rVV10 run on C9H9ClO3 [P21], at 0.5 GPa (remark: without LO-TO splitting) finished: highest zone-center phonon = 3148 cm⁻¹